Task: estimate the PBE result for the TiN/HfO2 (2.4 nm)/SiO2 (0.7 nm) stack with 1 Al and 2 Zr in the cap plane, 3 vacancies in the oxygen plane, 4 vacancies in the contact plane and 2 O in the second plane.
Answer: ideal work of separation 7.62 J/m^2